Computed values

At the r2SCAN with half a core hole level, an O atom (neighbours Ga at 1.84 Å (which has 4 O), Zn at 1.88 Å (3 O), In at 2.15 Å (5 O); 2.98 Å from the defect) at an O vacancy (charge +2; the missing O was bonded to 1 In, 1 Ga and 1 Zn; nearest metals In at 2.2 Å, Zn at 2.2 Å, Ga at 2.8 Å, Zn at 3.1 Å and In at 3.5 Å) in amorphous InGaZnO4 with a low mass density of 5.24 g cm⁻³ (1 eV broadening, energy scale calibrated to ZnO's measured peak) (remark: not checked against measurements; a learned potential made the glass; includes a lasting rearrangement of the glass) shows a peak cross-section of the O K-edge absorption (1st of 3 peaks) of 1.10 Mb, a peak cross-section of the O K-edge absorption (2nd of 3 peaks) of 0.92 Mb and a peak cross-section of the O K-edge absorption (3rd of 3 peaks) of 0.60 Mb.